Calculated properties

compound, case, theory, result
aqueous [Sc(HSO4)(H2O)6]²⁺, "capped octahedral, singlet, ligand bound by 1 sulfuryl O, protonated at sulfuryl O; ligand, in any protonation state: sulfate", B3LYP-D4/C-PCM with no outer waters, length of the O–H bond to the most positive H atom 0.972 Å; zero-point energy 471.4 kJ mol⁻¹; CN(Sc) 7
[Ca(C₂H₄NO₂)(OH)(H₂O)₅](aq), "capped trigonal prismatic, singlet, ligand bound by 1 carboxyl O; ligand, in any protonation state: glycinate", B3LYP-D4/C-PCM with no outer waters, length of the O–H bond to the most positive H atom 0.969 Å; zero-point energy 523.9 kJ mol⁻¹; CN(Ca) 7
[TeO(H₂PO₄)₂(OH)₃]⁻ dissolved in water, "octahedral, singlet, ligand bound by 2 phosphoryl O, protonated at phosphoryl O ×4; ligand, in any protonation state: phosphate", B3LYP-D4/C-PCM with no outer waters, length of the O–H bond to the most positive H atom 0.974 Å; zero-point energy 317.4 kJ mol⁻¹; CN(Te) 6
aqueous [Y(H3SiO4)(OH)(H2O)6]⁺, "square antiprismatic, singlet, ligand bound by 1 O, protonated at O ×3; ligand, in any protonation state: silicate", B3LYP-D4/C-PCM with no outer waters, length of the O–H bond to the most positive H atom 0.971 Å; zero-point energy 534.9 kJ mol⁻¹; CN(Y) 8